gas-phase reaction PI3 → PI2 + I by PBE0-D3(BJ) => P-I distance to the leaving ligand in the reactant 2.448 Å, total Wiberg-Mayer bond order to the leaving ligand 0.99, relaxed force constant of the bond that breaks 157 N/m, Bader charge on the leaving ligand in the reactant -0.13 e, electronic dissociation energy to unrelaxed fragments 214 kJ/mol
the gas-phase reaction PCl2I → PCl2 + I by PBE0-D3(BJ) => P-I distance to the leaving ligand in the reactant 2.451 Å, total Wiberg-Mayer bond order to the leaving ligand 0.99, relaxed force constant of the bond that breaks 158 N/m, Bader charge on the leaving ligand in the reactant -0.14 e, electronic dissociation energy to unrelaxed fragments 220 kJ/mol